Calculated properties

Formula  Symmetry  System  Method  Remark  Result
Hf₃TiSe₈  P3̄m1  neutral titanium self-interstitial, 36-atom simulation cell, with respect to the elemental phases  r²SCAN+D3(BJ)+SOC  doubtful: it includes the strain energy of another functional's geometry  E_f -0.72 eV
Fe₆CoGe  R3̄m  chromium incorporated on the iron sublattice (next to 3 Co, 10 Fe and 1 Ge), site fraction 1/24  SevenNet-l3i5 (machine-learned potential)  -  substitution energy 0.13 eV